Q: What does MS2 give for neutral silicon on the rhodium site in ytterbium dirhodium disilicide (YbRh2Si2) in #139 (25-atom cell, from the pure elements) (remark: doubtful: it includes the strain energy of another functional's geometry)?
A: The defect formation enthalpy ΔHf is 2.70 eV.

Q: What does r2SCAN+SOC give for a neutral vacant niobium site (next to 8 Nb) in Nb5W in #65 (24-atom cell, W-rich)?
A: The defect formation enthalpy ΔHf is 2.93 eV.

Q: What does DFT (r2SCAN) give for a neutral vacant tellurium site (next to 1 Cd and 5 Sn) in CdSn4Te5 in #139 (50-atom cell, from the pure elements)?
A: The defect formation enthalpy ΔHf is 2.22 eV.

Q: What does DFT (r2SCAN) give for a neutral vacant yttrium site (12-fold site) in Y4RuIr in #15 (24-atom cell, from the pure elements)?
A: The defect formation enthalpy ΔHf is 2.36 eV.

Task: estimate the DFT (r2SCAN) result for neutral nickel on the platinum site (site 1 of 3) in Pt5NiCu6 in #71 (36-atom cell, from the pure elements).
Answer: defect formation enthalpy ΔHf 0.39 eV

Q: What does hybrid DFT (HSE06) give for a neutral vacant antimony site (site 4 of 4) in In6AlSb7 in #119 (28-atom cell, from the pure elements) (remark: doubtful: it includes the strain energy of another functional's geometry)?
A: The defect formation enthalpy ΔHf is 2.45 eV.

Q: What does hybrid DFT (HSE06) give for a neutral vacant platinum site (site 2 of 2) in Ti3Pt2NiSi3 in #156 (36-atom cell, from the pure elements)?
A: The defect formation enthalpy ΔHf is 3.65 eV.

Task: estimate the DFT-LDA result for a neutral vacant barium site in BaClBr in #62 (24-atom cell, from the pure elements) (remark: doubtful: it includes the strain energy of another functional's geometry).
Answer: defect formation enthalpy ΔHf 8.10 eV

Q: What does r2SCAN+rVV10 give for a neutral vacant bismuth site in RhBi4 in #12 (30-atom cell, Rh-rich) (remark: doubtful: it includes the strain energy of another functional's geometry)?
A: The defect formation enthalpy ΔHf is 0.62 eV.

Q: What does LAK give for a neutral H interstitial in CrAl in P4/nmm (32-atom cell, Al-rich) (remark: doubtful: it includes the strain energy of another functional's geometry)?
A: The defect formation enthalpy ΔHf is 0.27 eV.

Task: estimate the DFT (PBEsol) result for neutral chromium on the molybdenum site (site 2 of 2) in Mo2CrRuN4 in #156 (32-atom cell, from the pure elements).
Answer: defect formation enthalpy ΔHf 0.01 eV

Q: What does DFT (r2SCAN) give for neutral iodine on the palladium site in Cs2PdI2Br4 in #139 (36-atom cell, from the pure elements)?
A: The defect formation enthalpy ΔHf is 2.10 eV.

Q: What does PET-OMat-S (machine-learned potential) give for a neutral B interstitial in Ti11Sb5 in C2 (32-atom cell, Sb-rich)?
A: The defect formation enthalpy ΔHf is 1.36 eV.

Q: What does PBEsol+D3 give for a neutral vacant cesium site in CsK2Cu3Sb2 in #166 (32-atom cell, from the pure elements) (remark: doubtful: it includes the strain energy of another functional's geometry)?
A: The defect formation enthalpy ΔHf is 2.63 eV.

Task: estimate the DFT (PBEsol) result for neutral antimony on the arsenic site in ordered ScAs0.25Sb0.75 in #65 (32-atom cell, from the pure elements).
Answer: defect formation enthalpy ΔHf 0.74 eV

Task: estimate the DFT (PBEsol) result for neutral hydrogen in an interstitial position in Zr2Cu2Ga3 in #11 (28-atom cell, from the pure elements).
Answer: defect formation enthalpy ΔHf -0.25 eV

Task: estimate the hybrid DFT (HSE06) result for a neutral vacant cadmium site (next to 1 Se and 3 Te) in ordered CdSe0.5Te0.5 in #156 (36-atom cell, from the pure elements) (remark: doubtful: it includes the strain energy of another functional's geometry).
Answer: defect formation enthalpy ΔHf 3.45 eV

Q: What does DFT-LDA give for a neutral H interstitial in YHBr2 in R3m (28-atom cell, from the pure elements) (remark: doubtful: it includes the strain energy of another functional's geometry)?
A: The defect formation enthalpy ΔHf is 2.35 eV.

Task: estimate the DFT (PBEsol) result for a neutral vacant germanium site in ordered Fe3Ge0.5Si0.5 in #123 (32-atom cell, from the pure elements).
Answer: defect formation enthalpy ΔHf 2.72 eV

Task: estimate the DFT (r2SCAN) result for a neutral Ga vacancy (site 1 of 3) in In4Ga3AlAs8 in Pm (32-atom cell, from the pure elements).
Answer: defect formation enthalpy ΔHf 3.68 eV

Q: What does vdW-DF-cx give for neutral platinum on the aluminum site in MgPt6Al in #123 (32-atom cell, from the pure elements) (remark: doubtful: it includes the strain energy of another functional's geometry)?
A: The defect formation enthalpy ΔHf is 3.17 eV.

Q: What does DFT (r2SCAN) give for neutral argon in an interstitial position in ordered Nb2In0.5Ga0.5C in #187 (32-atom cell, from the pure elements)?
A: The defect formation enthalpy ΔHf is 7.08 eV.

Q: What does MS2 give for a neutral Te vacancy (site 2 of 3) in Pb4GeTe5 in C2/m (30-atom cell, from the pure elements)?
A: The defect formation enthalpy ΔHf is 2.12 eV.

Task: estimate the PET-OMat-S (machine-learned potential) result for a neutral vacant tin site (site 1 of 2) in Pd15AgSn4 in #123 (40-atom cell, from the pure elements).
Answer: defect formation enthalpy ΔHf 3.30 eV